Simulation summary

At the PBEsol level, the band of the antisymmetric Si-O stretch of O bonded to Mg and two Si (mixed with the bend of OH bonded to Si; 2 modes per cell) at the reacting site before the step Mg-O-H* + HfCl4 → Mg-O-HfCl3* + HCl (earlier: MgCp2 binds at O-H and loses Cp as CpH, then H2O replaces the grafted group's Cp with OH, releasing CpH) on α-cristobalite SiO2(101) with 4.9 single silanols per nm² (1.6 nm² cell) (remark: other bonds also changed, which the equation doesn't show) shows an avg. bond length (stretching bonds) of 1.665 Å.

According to rev-vdW-DF2, the band of the symmetric C-H stretch of CH3 bonded to Pt (3 modes per cell) at the reacting site after the step Pt(MeCp)Me3 → C9H15Pt* + H* (Pt(MeCp)Me3 dissociates at a C-H bond of the ring's methyl) on bare ruthenium (0001) substrate (supercell cross-section 1.0 nm²) (remark: the product may have lower forms) has an avg. bond length (stretching bonds) of 1.101 Å.